DFT results

* baddeleyite (ZrO<sub>2</sub>), Rh replacing Zr (Rh<sub>Zr</sub>): HSE06 (remark: less sure for a partly filled d or f shell; a charge may not be stable; the host's gap may be too narrow) transition level above valence band (-1/-2) 4.01 eV, transition level below conduction band (-1/-2) 1.25 eV, transition level above valence band (-2/-3) 4.09 eV, transition level below conduction band (-2/-3) 1.18 eV